{"compound": "GaSe", "system": "sheet", "method": "r2SCAN", "average in-plane Young's modulus of the sheet [N/m]": 77.12}
{"compound": "W2Se3Te", "space_group": "Imm2", "method": "PET-MAD-S 1.6+D3(BJ) (machine-learned potential)", "enthalpy of formation [eV per atom]": -0.48}
{"compound": "Suzuki-type Li6FeCl8", "method": "MACE-MPA-0 (machine-learned potential)", "aggregate compressional wave velocity V_P [km s⁻¹]": 4.935, "shear sound speed (polycrystalline) [km s⁻¹]": 2.773, "Θ_D (elastic) [K]": 347.1}
{"compound": "NaNbO2", "space_group": "R-3m", "method": "optB88-vdW", "remark": "doubtful", "average v_F [10⁵ m/s]": 3.681}
{"compound": "Ti2Ni2GeSi3", "space_group": "Pm", "system": "[100] axis strained uniaxially by +1%", "method": "PBE", "a-axis lattice constant [Å]": 5.970, "lattice parameter b [Å]": 2.891, "lattice parameter c [Å]": 6.558, "volumetric mass density [g/cc]": 5.429, "mean NN distance [Å]": 2.423, "shortest Ni–neighbor distance in the first coordination shell [Å]": 2.303}
{"compound": "MgZn4O5", "space_group": "R3m", "system": "-0.5% biaxial strain in the (0001) plane", "method": "r2SCAN", "hole effective mass (harmonic mean over directions) [m0]": 0.719}
{"compound": "SbGaSe2Te", "space_group": "Cm", "method": "rev-vdW-DF2", "cell volume per atom [Å3/atom]": 26.3}
{"compound": "Ta2O5", "space_group": "Pmmn", "method": "PBE", "remark": "doubtful", "minimum Ta–neighbor distance d_min [Å]": 1.884}
{"compound": "Hf2ZrCN2", "space_group": "C2/m", "system": "chemically ordered, C2/m", "method": "PBEsol", "DOS within ~0.4 eV of E_F [states/eV per atom]": 0.246, "configurational energy (Imm2 ordering taken as zero) [meV atom⁻¹]": 0.365}
{"compound": "Mn2PtGa", "space_group": "Pmmm", "system": "[010] axis strained uniaxially by -1%", "method": "PBEsol", "distance from Mn to its farthest first-shell neighbor [Å]": 2.756, "average Poisson strain [%]": 0.378}
{"compound": "BaSrRu2O6", "space_group": "Imm2", "method": "SevenNet-0 (machine-learned potential)", "G_VRH [GPa]": 32.84, "VRH Young's modulus [GPa]": 91.53, "Poisson's ratio (Hill)": 0.394, "aggregate compressional wave velocity V_P [km s⁻¹]": 5.300, "shear sound speed (polycrystalline) [km s⁻¹]": 2.221, "Θ_D (elastic) [K]": 317.7}
{"compound": "Ni2GeSi", "space_group": "Pmc21", "system": "ε_biax = +2.4% in the (001) plane, all other strains zero", "method": "PBEsol", "mean NN distance [Å]": 2.315, "shortest Ge–neighbor distance in the first coordination shell [Å]": 2.339, "distance from Ge to its farthest first-shell neighbor [Å]": 2.450}